Computed values

Sn<sub>2</sub>SSe<sub>3</sub> (Pm) by rev-vdW-DF2 (remark: doubtful: it includes the strain energy of another functional's geometry) -> E<sub>f</sub> -0.30 eV atom⁻¹
Zr<sub>3</sub>Mo<sub>3</sub>C<sub>4</sub> (C2) by AM05 -> E<sub>f</sub> -0.41 eV atom⁻¹
Ni<sub>5</sub>Li (P4/mmm) by HSE06 hybrid DFT -> E<sub>f</sub> 0.02 eV atom⁻¹
La<sub>2</sub>AgIn<sub>3</sub> (P3m1) by r2SCAN+SOC -> E<sub>f</sub> -0.64 eV atom⁻¹
Pt<sub>2</sub>AgCu<sub>5</sub> (I4/mmm) by PET-OMAD-S (machine-learned potential) -> E<sub>f</sub> -0.06 eV atom⁻¹
InGa (Fd-3m) by GGA-PBEsol -> E<sub>f</sub> 0.08 eV atom⁻¹
SrPdP (P-6m2) by r2SCAN meta-GGA -> E<sub>f</sub> -1.12 eV atom⁻¹
GaInAsSb (Pmm2) by r2SCAN meta-GGA -> E<sub>f</sub> -0.28 eV atom⁻¹
HgSiS (Pmn21) by r2SCAN meta-GGA -> E<sub>f</sub> -0.04 eV atom⁻¹
Cu2InAlSe3S (P1) by r2SCAN+D3(BJ)-ATM -> E<sub>f</sub> -0.69 eV atom⁻¹
TiV<sub>3</sub> (Fm-3m) by DFT-LDA -> E<sub>f</sub> 0.07 eV atom⁻¹
Ta<sub>3</sub>NbNi<sub>4</sub>Ga<sub>4</sub> (P-43m) by GGA-PBEsol -> E<sub>f</sub> -0.37 eV atom⁻¹
TlPbTeCl (R3m) by GGA-PBEsol -> E<sub>f</sub> -0.62 eV atom⁻¹
CsScCdCl<sub>6</sub> (P312) by r2SCAN+SOC -> E<sub>f</sub> -2.09 eV atom⁻¹
TaPt<sub>6</sub>Si<sub>4</sub> (P-6m2) by PET-OMat-S (machine-learned potential) -> E<sub>f</sub> -0.56 eV atom⁻¹
ScZr2Al6 (P6/mmm) by SCAN+rVV10 (remark: doubtful: it includes the strain energy of another functional's geometry) -> E<sub>f</sub> -0.50 eV atom⁻¹